DFT results

| Formula | Case | Method | Remark | Transition level above valence band of amorphous Al2O3 (+1/0) [eV] |
|---|---|---|---|---|
| V_O + F near the interface of a-Al2O3 on a-SiO2 | 1.7 Å into the amorphous SiO2 from interface 1 | TASK | one site in one model; a metastable level in HSE06; the same calculation in HSE06 missed its lab check | 5.44 |